Simulation summary

[LDA] GaInS2 [#187]: electron effective mass = 0.13 mₑ
[GLLB-SC] CdGe2I6 [#164], +3% (0001) biaxial strain (remark: doubtful): electron effective mass = 0.35 mₑ
[LDA] AlGa2InO6 [#146], under uniaxial strain of -2.25% in the [1-100] direction: electron effective mass = 0.27 mₑ
[mBJ] CHf2O6 [#21]: electron effective mass = 1.57 mₑ
[WC] Hf3O8Zr [#115]: electron effective mass = 1.07 mₑ
[PBEsol] MoO9W2 [#65], -3% (010) biaxial strain (remark: doubtful: the gap is so narrow that the bands may be inverted): electron effective mass = 0.22 mₑ
[r²SCAN] S2Sn, ultrathin sheet: electron effective mass = 0.38 mₑ
[PBE+D3(BJ)] GeN8Si5 [#6], +1.5% (001) biaxial strain: electron effective mass = 0.51 mₑ
[rev-vdW-DF2] FeO4 [C2/c]: electron effective mass = 1.95 mₑ
[PBEsol] GeSi3 [#160], under uniaxial strain of +1.2% in the [0001] direction (remark: doubtful: the k-points may have missed a band edge, or a crossing of bands): electron effective mass = 0.26 mₑ
[r²SCAN] M'-LuO4Ta: electron effective mass = 1.99 mₑ
[vdW-DF-cx] Ca2O8P2Sr [#166], under uniaxial strain of +3.6% in the [0001] direction: electron effective mass = 1.63 mₑ
[PBEsol] Be2H6Mg [#21] (remark: doubtful): electron effective mass = 0.63 mₑ
[PBE] Ta2O5 [Cmmm], -1.5% uniaxial strain along [100] (remark: doubtful): electron effective mass = 0.42 mₑ
[mBJ] wolframite-type MgO4W, -3% (010) biaxial strain, out-of-plane dimension fixed: electron effective mass = 2.31 mₑ
[PBEsol] AlO6Sr2Ta [#123], in the Sr2ScTaO6 lattice (remark: doubtful): electron effective mass = 0.42 mₑ
[PBE+D3(BJ)] CsCuF2 [#166]: electron effective mass = 0.58 mₑ
[LDA] BaO6SrZr2 [#38]: electron effective mass = 0.51 mₑ
[AM05] In2Ga3P5 [R3m]: electron effective mass = 0.12 mₑ
[PBEsol] In4N7Y3 [#12], in the Y3Sc4N7 lattice: electron effective mass = 0.19 mₑ
[PBEsol] CdO3Sn [#155], +1.6% (11-20) biaxial strain, out-of-plane dimension fixed: electron effective mass = 0.13 mₑ
[vdW-DF-cx] InO3Y [#155]: electron effective mass = 0.32 mₑ
[TPSS] Pb2ScTaS6 [C2/m], +1% uniaxial strain along [100] (remark: doubtful): electron effective mass = 0.45 mₑ
[LDA] BiO6Sr2Ta [#25], in the Ca2BiTaO6 lattice: electron effective mass = 3.44 mₑ
[LDA] AlAs2In2P [#8]: electron effective mass = 0.05 mₑ
[PW91] GaLi3SrTe4 [#215]: electron effective mass = 0.27 mₑ
[LDA] BiLiSe6Zr2 [#25], pressure: 0.5 GPa (remark: doubtful: the gap is so narrow that the bands may be inverted): electron effective mass = 0.59 mₑ
[PBEsol] AgBiBr6Cs2 double perovskite, [111] axis strained by -2.25%, remaining dimensions unchanged (remark: doubtful): electron effective mass = 0.28 mₑ
[r²SCAN] ZrWO5 [Pm] (remark: doubtful): electron effective mass = 0.77 mₑ
[LDA] Cl6Cs2KY [#225]: electron effective mass = 0.40 mₑ
[PBEsol] Li2O5Si2 [#88]: electron effective mass = 0.67 mₑ
[PBE] BaBiHfNaO6 [#216], under uniaxial strain of -1.5% in the [110] direction (remark: doubtful): electron effective mass = 0.35 mₑ